First-principles data

| Compound | Space group | System | Theory | Remark | Result |
|---|---|---|---|---|---|
| trigonal NbLiO3 | - | -0.5% biaxial strain in the (0001) plane | PET-OMat-S+D3(BJ) (machine-learned potential) | - | strain energy 0.324 meV/atom; mean biaxial stress (tension positive) -1.045 GPa |
| pyrite-type PdSe2 | - | +2.25% biaxial strain in the (001) plane | PET-OMAD-S (machine-learned potential) | - | strain energy 5.406 meV/atom; mean biaxial stress (tension positive) 2.154 GPa |
| tetragonal ZnCu2GeTe4 | I-4, No. 82 | +1% uniaxial strain along [100] | DFT-r2SCAN | - | strain energy 0.413 meV/atom; applied uniaxial stress (σ > 0 for tension) 0.486 GPa |
| scheelite SrWO4 | I41/a | -0.75% uniaxial strain along [110] | DFT-r2SCAN | - | strain energy 0.284 meV/atom; applied uniaxial stress (σ > 0 for tension) -0.818 GPa |
| rutile-type ZrO2 | - | +1% biaxial strain in the (001) plane | DFT-PBEsol | - | strain energy 2.399 meV/atom; mean biaxial stress (tension positive) 3.303 GPa |
| tetragonal SnAl2Se | I-42d, No. 122 | +3% biaxial strain in the (110) plane | r2SCAN+D3(BJ)-ATM | - | strain energy 16.33 meV/atom; mean biaxial stress (tension positive) 3.156 GPa |
| Cs2K2Mg4SbAs3 | I4mm | +1.5% biaxial strain in the (001) plane | optB88-vdW | - | strain energy 2.112 meV/atom; mean biaxial stress (tension positive) 0.737 GPa |
| HfSeH2 | R-3m | -1% biaxial strain in the (0001) plane | rVV10 | - | strain energy 1.939 meV/atom; mean biaxial stress (tension positive) -2.406 GPa |
| orthorhombic Ca3SiO | Imma, No. 74 | -1% biaxial strain in the (001) plane | PET-MAD-S 1.6 (machine-learned potential) | - | strain energy 1.923 meV/atom; mean biaxial stress (tension positive) -1.520 GPa |
| monoclinic NaO2Cl | C2/c, No. 15 | +1% uniaxial strain along [001], other dimensions held | DFT-r2SCAN | - | strain energy 0.315 meV/atom; applied uniaxial stress (σ > 0 for tension) 0.681 GPa |
| cubic AlSr2AsO6 | Fm-3m, No. 225 | -1% uniaxial strain along [111] | r2SCAN+D3(BJ)-ATM | - | strain energy 1.363 meV/atom; applied uniaxial stress (σ > 0 for tension) -4.122 GPa |
| tetragonal Ru5TaSi4 | P4/mmm, No. 123 | +1.5% biaxial strain in the (110) plane, other dimensions held | r2SCAN+SOC | doubtful | strain energy 10.69 meV/atom |
| hexagonal InScSe2 | P6_3/mmc, No. 194 | -2% biaxial strain in the (0001) plane | DFT-PBEsol | - | strain energy 5.618 meV/atom; mean biaxial stress (tension positive) -1.931 GPa |
| TiTaGaC | P-3m1 | -1.5% biaxial strain in the (0001) plane | MACE-MPA-0 (machine-learned potential) | - | strain energy 6.885 meV/atom; mean biaxial stress (tension positive) -5.339 GPa |
| α-SnS | Pnma | -0.75% biaxial strain in the (001) plane | MS1 | doubtful: the cell may not be fully relaxed | strain energy -0.883 meV/atom; mean biaxial stress (tension positive) -0.075 GPa |
| monoclinic TcBa2H7 | Cm, No. 8 | +6.75% shear strain between [001] and [010] | DFT-PBEsol | - | strain energy 1.495 meV/atom; σ_shear 0.514 GPa |
| wurtzite GaAs | P63mc | -1.5% biaxial strain in the (11-20) plane, other dimensions held | DFT-r2SCAN | - | strain energy 6.318 meV/atom; mean biaxial stress (tension positive) -2.919 GPa |
| MgZnHfTiN4 | P2/m | +1.2% biaxial strain in the (001) plane | DFT-r2SCAN | - | strain energy 4.398 meV/atom; mean biaxial stress (tension positive) 5.487 GPa |
| KNbO3 | P4mm | -4.5% uniaxial strain along [001] | optB88-vdW | - | strain energy 18.60 meV/atom; applied uniaxial stress (σ > 0 for tension) -13.08 GPa |
| monoclinic Li2RbCs3P2 | Pm, No. 6 | +3% uniaxial strain along [100], other dimensions held | DFT-r2SCAN | - | strain energy 2.092 meV/atom; applied uniaxial stress (σ > 0 for tension) 0.618 GPa |
| orthorhombic B3As2Sb | Imm2, No. 44 | +3% uniaxial strain along [010], other dimensions held | DFT (LDA) | - | strain energy 11.61 meV/atom; applied uniaxial stress (σ > 0 for tension) 8.220 GPa |
| tetragonal Sn2PtFeNb2 | I-42d, No. 122 | -1.5% biaxial strain in the (100) plane | PET-OMat-S (machine-learned potential) | - | strain energy 7.463 meV/atom; mean biaxial stress (tension positive) -4.172 GPa |
| tetragonal NaHS | I4/m, No. 87 | +2.4% biaxial strain in the (001) plane | SevenNet-0 (machine-learned potential) | - | strain energy 2.374 meV/atom; mean biaxial stress (tension positive) 0.807 GPa |
| orthorhombic RuTa5 | Cmmm, No. 65 | +4.5% uniaxial strain along [100], other dimensions held | PET-OMat-S (machine-learned potential) | - | strain energy 27.55 meV/atom; applied uniaxial stress (σ > 0 for tension) 10.93 GPa |
| monoclinic ordered NbAs0.5P0.5 | Pc, No. 7 | +3.6% shear strain between [100] and [010] | B3LYP | - | strain energy 6.018 meV/atom; σ_shear 3.101 GPa |
| Ga2Te3 | I41md | +1.5% biaxial strain in the (001) plane, other dimensions held | optPBE-vdW | - | strain energy 2.721 meV/atom; mean biaxial stress (tension positive) 0.795 GPa |
| trigonal Al2BPAs2 | P3m1, No. 156 | +0.5% biaxial strain in the (0001) plane | DFT-r2SCAN | - | strain energy 0.517 meV/atom; mean biaxial stress (tension positive) 0.885 GPa |
| ZrPdSn | F-43m | +2% biaxial strain in the (111) plane | PET-MAD-S 1.6 (machine-learned potential) | - | strain energy 11.75 meV/atom; mean biaxial stress (tension positive) 4.261 GPa |
| zinc-blende GaN | - | +2.4% shear strain between [110] and [001] | Stillinger-Weber (force field) | - | strain energy 2.534 meV/atom; σ_shear 2.942 GPa |
| In3Al4P7 | R3m | +3.6% uniaxial strain along [1-100], other dimensions held | DFT-PBEsol | - | strain energy 11.89 meV/atom; applied uniaxial stress (σ > 0 for tension) 4.609 GPa |
| orthorhombic Cd3Zn2SSe4 | Imm2, No. 44 | -0.75% biaxial strain in the (001) plane | Stillinger-Weber (force field) | - | strain energy 0.901 meV/atom; mean biaxial stress (tension positive) -0.777 GPa |
| 2H-CuYO2 | P6_3/mmc, No. 194 | -0.5% biaxial strain in the (0001) plane | DFT-PBEsol | - | strain energy 0.463 meV/atom; mean biaxial stress (tension positive) -0.992 GPa |